{"formula": "cyclo[C(C)CCHCHCHCH](ads) + O(ads) → cyclo[C(C)CCCHCHCH](ads) + OH(ads) on Ru(10-15)", "xc": "harmonic transition-state theory on r2SCAN+rVV10//rev-vdW-DF2", "remark": "the same calculation in rev-vdW-DF2 missed its lab check on barriers", "log10 k_fwd (s⁻¹ per site, unit coverages) at 200 °C": -5.0, "log10 k_fwd (s⁻¹ per site, unit coverages) at 300 °C": -1.9, "log10 k_fwd (s⁻¹ per site, unit coverages) at 400 °C": 0.4, "log10 of the reverse rate constant in s⁻¹ at 300 °C, per site at unit coverages": 4.4}